Computed values

Calculations on Li4Mn3HfS8 (R-3m, rhombohedral) with r2SCAN yield an absolute value of the nuclear quadrupole coupling constant of hafnium of 696 MHz and a frequency of the uppermost Hf NQR line of 149 MHz.
Calculations on LaIn2Sb (P4/mmm, tetragonal) with r2SCAN+rVV10 yield an ε1 at 633 nm of -16 and an imaginary part of the dielectric constant at a wavelength of 633 nm of 16.
Calculations on Na6IF12 (R-3, rhombohedral) with r2SCAN yield an absolute value of the nuclear quadrupole coupling constant of iodine of 2.38 MHz and a frequency of the uppermost I NQR line of 0.713 MHz.
With r2SCAN+U, we obtain for GaWMoO6 (Pc, monoclinic) an elastic tensor component C46 of 2.4 GPa.
With r2SCAN + spin-orbit coupling, we obtain for GaSnF5 (C2/c, monoclinic) a spin-splitting energy ΔE (VB) of 0.00 meV, a spin-splitting parameter α of the valence band of 0.00 eV Å, a magnitude of the conduction-band spin splitting of 0.00 meV and a conduction band spin splitting parameter αc of 0.00 eV Å.
With HSE06, we obtain for C13H14Cl2SiZr (P-1, triclinic) a calculated minimum direct energy gap of 3.71 eV and a calculated band gap including spin-orbit coupling of 3.70 eV.
Calculations on TlBa2ReO6 (R-3, rhombohedral) with HSE06 yield a calculated bandgap of 2.29 eV.
Calculations on LaSc(PO4)2 (P-3m1) with r2SCAN yield a formation energy relative to the convex hull of 62 meV/atom, a cohesion energy of 6.29 eV per atom and a theoretical density of 3.87 g cm⁻³.